DFT results

compound; symmetry; case; theory; remark; surface energy σ [J/m²]
RhLaNP(100) surface; P4/nmm; 5.8 Å thin film; HSE06; doubtful: it includes the strain energy of another functional's geometry; 1.46
Ir₃Ge(101) surface; I4/mcm; 4.4 Å thin film; TM; doubtful: it includes the strain energy of another functional's geometry; 2.45
Sn₃InIr₂Ca₂(010) surface; Cm; 4.3 Å thin film; HSE12s; doubtful: it includes the strain energy of another functional's geometry; 1.03
InAu₄Sc₅(101) surface; P4/mmm; 13.2 Å thin film; HSE06; doubtful: it includes the strain energy of another functional's geometry; 1.44
CrScO₃(001) surface; Pnma; 7.5 Å thin film; PET-OMat-S+D3(BJ) (machine-learned potential); not the ground state; 2.03
MgYPt4Al2; R-3m; (11-20) surface, 6.4 Å film; PBEsol; -; 1.51
Sr2AgAl; P21/m; (010) surface, 9.3 Å film; r2SCAN+SOC; -; 0.66
PbCd2Se3; C2/c; (010) surface, 18.5 Å film; LDA; doubtful: it includes the strain energy of another functional's geometry; 0.56